Simulation summary

| Formula | Space group | Case | Functional | 365 nm refractive index (RI) of the film | 365 nm k value of the film |
|---|---|---|---|---|---|
| Pr2Zn7Al | P-4m2 | gap: HSE06, wavelength: 365, period: 100, width: 30, height: 150 | PBEsol, with independent particles | 2.70 | 2.94 |
| MnP-type VAs | Pnma | gap: HSE06, wavelength: 365, period: 100, width: 30, height: 150 | PBEsol, with independent particles | 3.33 | 2.16 |
| BaLaMgRuO6 | I-4 | gap: G0W0, wavelength: 365, period: 100, width: 30, height: 150 | r2SCAN with the gap of VASP's G0W0@r2SCAN, with independent particles | 2.68 | 0.25 |
| Ruddlesden–Popper Sr3V2O7 | I4/mmm | gap: own, wavelength: 365, period: 100, width: 30, height: 150 | r2SCAN+U, with independent particles | 2.57 | 1.16 |
| Mn4Co5Ga | R-3m | gap: HSE06, wavelength: 365, period: 100, width: 30, height: 150 | r2SCAN, with independent particles | 2.93 | 3.33 |
| GdAgSb2 | P4/nmm | gap: HSE06, wavelength: 365, period: 100, width: 30, height: 150 | r2SCAN, with independent particles | 2.81 | 2.64 |
| half-Heusler YPtBi | - | gap: HSE06, wavelength: 365, period: 100, width: 30, height: 150 | PBEsol, with independent particles | 3.09 | 1.78 |
| HfTi4N4 | I4/m | gap: HSE06, wavelength: 365, period: 40, width: 12, height: 150 | r2SCAN, with independent particles | 1.49 | 2.02 |
| MgB6 | Pm-3m | gap: own, wavelength: 365, period: 100, width: 30, height: 150 | r2SCAN, with independent particles | 4.01 | 0.66 |
| MgMn6Ge6 | Cmmm | gap: HSE06, wavelength: 365, period: 100, width: 30, height: 150 | r2SCAN, with independent particles | 2.84 | 2.57 |
| Ba3Si6O9N4 | P3 | gap: G0W0, wavelength: 365, pitch: 164, height: 292 | r2SCAN with the gap of G0W0@r2SCAN, with independent particles | 1.74 | 0.00 |
| Cr3Rh7 | Amm2 | gap: HSE06, wavelength: 365, period: 100, width: 30, height: 150 | r2SCAN, with independent particles | 2.31 | 4.14 |
| HgBi2 | P-3m1 | gap: HSE06, wavelength: 365, period: 100, width: 30, height: 150 | PBEsol, with independent particles | 0.40 | 3.25 |
| ScNiAl2 | Cmcm | gap: HSE06, wavelength: 365, period: 100, width: 30, height: 150 | PBEsol, with independent particles | 2.47 | 2.35 |
| CaPb2RuO6 | P2_1/c | gap: HSE06, wavelength: 365, period: 100, width: 30, height: 150 | r2SCAN, with independent particles | 2.13 | 0.84 |
| Ba3Sn2 | P4_32_12 | gap: own, wavelength: 365, period: 100, width: 30, height: 150 | r2SCAN+rVV10, with independent particles | 2.20 | 2.39 |
| Y5Re2O12 | C2/m | gap: own, wavelength: 365, period: 100, width: 30, height: 150 | r2SCAN, with independent particles | 2.45 | 0.21 |
| TiTaSbO6 | P-1 | gap: G0W0, wavelength: 365, pitch: 164, height: 292 | r2SCAN with the gap of G0W0@r2SCAN, with independent particles | 2.45 | 0.00 |
| V3Si2O8 | P2_1/c | gap: HSE06, wavelength: 365, period: 100, width: 30, height: 150 | r2SCAN+U+rVV10 with the gap of HSE06, with independent particles | 1.87 | 0.11 |
| Hf2Mn3Ir | P63/mmc | gap: HSE06, wavelength: 365, period: 100, width: 30, height: 150 | r2SCAN, with independent particles | 2.67 | 2.87 |